DFT results

| crystal | space group | method | computed bandgap energy [eV] |
|---|---|---|---|
| Sc3Zn3C | Fd-3m | r2SCAN | 0.00 |
| Na2BaOTe | P4/mmm | r2SCAN+rVV10 | 1.67 |
| La3Ni4Zn4 | Immm | r2SCAN | 0.00 |
| BaPdH2Cl8 | P-1 | HSE06 | 2.52 |